A self-supporting film (orientation (111), thickness 3.1 nm) of Au (Fm-3m, no. 225) (13 ML thick) was studied in r2SCAN (remark: this method missed its lab check on elements' work functions), where its WF equals 5.18 eV.
Al_Hf in m-HfO2 (minimum-energy configuration at every charge state) was studied in HSE06 (remark: not checked against measurements), where its lowest eigenvalue of the elastic dipole tensor in charge state -1, with the Fermi level at the VBM (positive for lattice expansion) equals -14.6 eV, its median eigenvalue of Pij for q = -1 and EF = Ev (positive = lattice expansion) equals -5.7 eV and its highest principal component of the elastic dipole tensor, P_max (charge state -1, Fermi level at the valence band maximum, positive for expansion of the host) equals -1.3 eV.
Within B2GP-PLYP-D3(BJ)//ωB97X-D3(BJ), the gas-phase dissociative electron attachment e⁻ + TaF4Cl → TaF3Cl⁻ + F (remark: not checked against measurements) is found to have a 0 K thermochemical limit for the reaction of 3.96 eV.
the aqueous equilibrium [Fe(H2O)6]²⁺ + C3H3N2⁻ ⇌ [Fe(C3H4N2)(OH)(H2O)4]⁺ + H2O (ligand, in any protonation state: pyrazole) was studied in r²SCAN-D4/SMD//B3LYP-D4 with no outer waters (remark: the same calculation in ωB97M-V/SMD missed its lab check; the method's mean absolute error on like measurements is 8.8 log units), where its log K for binding at 25 °C equals 15.5.
wurtzite-type AlN with gallium substituted on 8.33% and lanthanum on 8.33% of the cation sites (0 GPa, Al40Ga4La4N48 quasirandom supercell, single configuration, one polar domain) was studied in r2SCAN (remark: not checked against measurements), where its stress-form piezoelectric constant (e33) equals 1.44 C/m2, its stress-form piezoelectric constant (e31) equals -0.52 C/m2, its stress-form piezoelectric constant (e15) equals -0.46 C/m2 and its thin-film piezoelectric stress constant e31,f (clamped) equals -0.98 C/m2.
Dicarbonyl(methylcyclopentadienyl)(nitrosyl)molybdenum adsorbed on a full inhibitor layer of (dimethylamino)trimethylsilane (bound by SiMe3(NMe2) → SiC5H14N* + ½ H2; 2.0 per nm²), less one molecule per cell, on clean (110) surface of molybdenum (1.54 nm² supercell, gas pressure 10 Pa) was studied in transition-state theory on optB88-vdW//r²SCAN+rVV10 (remark: not checked against measurements; the adsorbed molecule has taken so much charge that it has all but reacted; with estimated vibrations), where its base-10 logarithm of the equilibrium fractional coverage of the intact adsorbate at 250 °C, without reactions equals 0.0.
The (v_In–Al_Zn) defect complex in InGaZnO4 (indium gallium zinc oxide) (P2/m, no. 10) (ordered cation sublattice, most stable configuration taken separately for each charge state) was studied in HSE06 (remark: the supercell may bias an open shell's anisotropy; not checked against measurements), where its formation energy relative to the unstrained crystal at -1.5% hydrostatic volume strain, charge -1, Fermi energy at the valence band edge equals -63 meV, its formation energy relative to the unstrained crystal at +1.5% hydrostatic volume strain, charge -1, Fermi energy at the valence band edge equals 48 meV, its ΔE_form (-2% biaxial strain, (001) plane, q = -1, EF at VBM) equals -296 meV, its ΔE_form (+2% biaxial strain, (001) plane, q = -1, EF at VBM) equals 60 meV, its ΔE^f (q = -1, EF = Ev, σ ∥ [100], ε = -1%) equals -59 meV and its ΔE^f (q = -1, EF = Ev, σ ∥ [100], ε = +1%) equals 45 meV.
R3m-structured InGaZnO4 with 7.7×10²⁰ Al atoms per cubic centimeter in place of 6.25% of its Ga atoms (crystal with separate Ga and Zn layers, neutral dopants in a periodic supercell, undoped r2SCAN lattice parameters, without SOC) was studied in TASK on r²SCAN geometries (remark: the same calculation in HSE06 missed its lab check), where its computed bandgap shift upon doping, measured between the host-like band edges equals 0.034 eV.
Within LAK on r²SCAN geometries, an O atom (bonded to 1 In and 3 Zn; 3.56 Å from the defect) at interstitial H (charge +1; as a hydroxyl; nearest metals Zn at 2.3 Å, Zn at 2.4 Å, Zn at 2.4 Å, Zn at 2.6 Å and Zn at 2.6 Å) in amorphous In-Zn oxide (In:Zn = 1:3) (remark: such values missed their lab check; a learned potential made the glass) is found to have a ¹⁷O quadrupole coupling constant (C_Q) of -2.14 MHz.
an isolated pair of neutral Os and Au atoms (lowest electronic state found, classical scattering by the repulsive part of the potential, by centre-of-mass energy) was studied in scalar-relativistic CCSD(T) (remark: not checked against measurements; less sure, as one determinant describes the pair poorly), where its MTCS at 100 eV equals 5.58 Å² and its MTCS at 300 eV equals 3.75 Å².
surface decomposition of CH3NH2* to CH2NH2* + H* on the Si termination of TiSi2(111) in the C54 phase was studied in RPBE//rev-vdW-DF2 (remark: not checked against measurements), where its reaction energy for separately adsorbed reactants and products equals 0.33 eV.
An Al atom (bonded to 2 C and Cl, and to O of the surface) of intact adsorbed AlMe2Cl on 4H-SiC(0001), with one OH on each top Si atom (coverage 1.02 per nm²) was studied in r²SCAN ΔSCF on r²SCAN+rVV10 geometries (remark: not checked against measurements; an idealized termination), where its shift in Al 2p3/2 binding energy from that of Al bonded to 2 C and Cl in gas-phase dimethylaluminum chloride (DMAC) equals -2.34 eV, its initial-state part of the Al 2p3/2 shift (relative to Al bonded to 2 C and Cl in gaseous AlMe2Cl) equals -1.08 eV and its final-state (screening) part of the Al 2p3/2 shift (relative to Al bonded to 2 C and Cl in gaseous AlMe2Cl) equals -1.26 eV.
Within LAK on r²SCAN geometries, GaAs (F-43m) with Bi on 3.12% of the As sites (6.9×10²⁰ cm⁻³) (periodic array of neutral dopants, at the undoped r2SCAN lattice, no spin-orbit coupling) (remark: not checked against measurements) is found to have a shift of the valence band maximum on doping, referenced to the host atomic cores of 0.098 eV, a remaining spectral weight at the top of the valence band of 93 %, a VBM weight on Bi of 7.6 %, a CBM shift upon doping, with host-core alignment of 0.004 eV, a Bloch character retained by the conduction band edge of 94 % and a projection of the CBM state onto Bi of 0.5 %.
Within r²SCAN-D4//PBE0-D3(BJ), the gas-phase reaction CrCl3 → CrCl2 + Cl is found to have a bond dissociation enthalpy, ΔH_298 of 319.5 kJ/mol.
Cu_Ta in bcc Ta was studied in r2SCAN (remark: the same calculation in PBEsol missed its lab check), where its defect relaxation volume equals -5.6 Å^3, its formation energy sensitivity to equibiaxial tensile strain in the (110) plane, ∂E_form/∂ε equals 68 meV/% and its strain derivative of the defect formation energy under uniaxial tension along [100] equals 18 meV/%.
Within HSE06, Mn_Ge in rutile GeO2 (minimum-energy configuration at every charge state) (remark: not checked against measurements) is found to have a (-1/0) CTL above the VBM of 2.50 eV, a rate of change with pressure of ET − EV for the (0/-1) level of 39 meV/GPa and a pressure coefficient of EC − ε(0/-1) of 14 meV/GPa.
Within PBEsol + Kubo-Greenwood, amorphous Mo80C20 (melt-quenched, atoms at rest) (remark: the same calculation in r2SCAN missed its lab check on glasses; a learned potential made the glass) is found to have an electrical resistivity in the T → 0 limit of 118 micro-ohm cm.
A Ga atom (bonded to 4 O; 3.29 Å from the defect) at interstitial H (charge +1; as a hydroxyl; nearest metals Ga at 2.3 Å, Zn at 2.4 Å, Ga at 3.3 Å, Zn at 3.3 Å and Zn at 3.4 Å) in amorphous In-Ga-Zn-O (In:Ga:Zn = 1:3:2) was studied in r2SCAN (remark: such values missed their lab check; a learned potential made the glass), where its ⁷¹Ga quadrupolar coupling constant C_Q equals -18.4 MHz and its η (EFG) equals 0.06.
Within rev-vdW-DF2, the HCOOH + F → HCOO + HF reaction with all species adsorbed on Ir(111) (remark: not checked against measurements) is found to have a reaction energy for separately adsorbed reactants and products of -0.54 eV.
Within scalar-relativistic r²SCAN, an isolated pair of neutral Se and Ru atoms (lowest electronic state found, positive if the Ru end is positive) is found to have a dipole moment at a separation of 0.3 Å of -0.66 D, a dipole moment at a separation of 0.35 Å of -1.97 D, a dipole moment at a separation of 0.4 Å of -0.93 D, a dipole moment at a separation of 0.45 Å of 2.22 D, a dipole moment at a separation of 0.5 Å of -2.30 D and a dipole moment at a separation of 0.6 Å of -2.18 D.
The (O_i–N_i) defect complex in c-Si (q = +1, point group Cs) was studied in r2SCAN, where its mean N–Si distance over 3 neighbors of the defect N atom in a 64-site cell with one k-point equals 1.736 angstrom, its mean O–Si distance over 2 neighbors of the defect O atom in a 64-site cell with one k-point equals 1.770 angstrom and its total spin magnetic moment equals 0 Bohr magnetons.
An O atom (neighbours Ga at 1.82 Å (which has 4 O), In at 2.08 Å (5 O), In at 2.13 Å (5 O)) in amorphous indium-gallium oxide (3:1 In:Ga) (pristine, quenched model 3, 1 eV broadening, energies calibrated against the measured ZnO peak) was studied in LAK with a full core hole on r²SCAN geometries (remark: such values missed their lab check; a learned potential made the glass), where its E_onset (O K-edge, σ = 0.25 Mb) equals 531.54 eV, its O K-edge XAS centroid (528–548 eV) equals 538.60 eV, its photon energy of the 1st of 2 absorption maxima at the oxygen K edge equals 534.3 eV and its energy of the 2nd of 2 maxima in the oxygen K-edge X-ray absorption spectrum equals 539.4 eV.
V_O in monoclinic Ga2O3 (O site, CN = 3 (Ga), d_avg = 1.87 Å, M = 1 μB (q = +1), 0 μB (q = 0), metastable at q = +1) was studied in r2SCAN (remark: one charge is never the lowest (negative U); the host also self-traps holes; such barriers missed their lab check, and real ones can be far lower), where its ΔEb for h⁺ capture (Marcus), initial charge state 0 equals 0.00 eV.
An O atom (neighbours Zn at 1.92 Å (which has 4 O), In at 2.02 Å (4 O), In at 2.05 Å (5 O); 2.64 Å from the defect) at an O vacancy holding one H (charge +1; as H on metal; the missing O was bonded to 3 In and 1 Zn; nearest metals Zn at 2.1 Å, In at 2.1 Å, In at 2.6 Å, In at 3.1 Å and In at 3.2 Å) in amorphous indium-zinc oxide (1:2 In:Zn) was studied in r2SCAN (remark: not checked against measurements; a learned potential made the glass; without the cell's charged background, about 0.2 eV higher per unit of positive charge; with the core hole its sign may differ), where its O 1s binding energy shift in the initial-state approximation, relative to the O mean in the pristine film equals -0.15 eV and its O 1s binding energy shift without final-state effects, relative to the same atom in the absence of the defect equals 0.30 eV.